First-principles data

monoclinic ordered PbSe0.4Te0.6 in #12, +1% biaxial strain in the (001) plane, other dimensions held | r²SCAN (remark: doubtful) | electron effective mass m*: 0.16 mₑ
orthorhombic NaFeHf2O6 in #38 | LAK (remark: not the ground state; doubtful) | electron effective mass m*: 4.97 mₑ
monoclinic W2Mo2Se7Te in #8 | rVV10 (remark: doubtful) | electron effective mass m*: 0.61 mₑ
Cd6S3Se2Te in Cm | PBEsol+D3(BJ) | electron effective mass m*: 0.08 mₑ
Sn2ZrTiO6 in P4/mmm | mBJ (remark: doubtful) | electron effective mass m*: 0.96 mₑ
monoclinic Cu2PbO2 in #15, -2.25% biaxial strain in the (010) plane, other dimensions held | PBE | electron effective mass m*: 0.40 mₑ
trigonal AuCu2Cl3 in #156 | LDA (remark: doubtful: the gap is so narrow that the bands may be inverted) | electron effective mass m*: 0.23 mₑ
ScCoO3 in R-3c | PBEsol (remark: doubtful) | electron effective mass m*: 3.50 mₑ
orthorhombic Ca6As2Cl3Br3 in #47, -1.5% biaxial strain in the (001) plane | PBEsol | electron effective mass m*: 0.37 mₑ
HfZr2SiO8 in Cm, on the lattice of HfZr2TiO8 | SCAN (remark: doubtful) | electron effective mass m*: 2.44 mₑ
PbSnP2 in R3m, +1.5% biaxial strain in the (0001) plane | PBE+D3(BJ) | electron effective mass m*: 0.13 mₑ
Li2ZrWO6 in R3, -0.5% biaxial strain in the (0001) plane | vdW-DF-cx (remark: doubtful: the result may have an error that comes from the set-up or the analysis) | electron effective mass m*: 1.23 mₑ